First-principles data

Compound & Space group & Method & Mass per unit volume [g/cm^3] & Energy relative to the most stable decomposition products [meV atom⁻¹] \\
\hline
Ca3Co2O5 & #164 & r²SCAN+U & 4.44 & 90 \\